Computed values

| crystal | space group | theory | result |
|---|---|---|---|
| HfZr3O8 | Cm | DFT-PBEsol | density 5.513 g/cm³; mean distance to the nearest neighbour 1.995 Å; lattice constant a 13.16 Å; lattice constant b 3.969 Å; lattice constant c 7.000 Å; β of the conventional cell 107.1 ° |
| AlI3O9 | P6_3, hexagonal | DFT-PBE | density 4.747 g/cm³; mean distance to the nearest neighbour 1.842 Å; lattice constant a 9.071 Å; lattice constant c 5.416 Å; mean distance from the Al site to its 6 nearest neighbours 1.929 Å |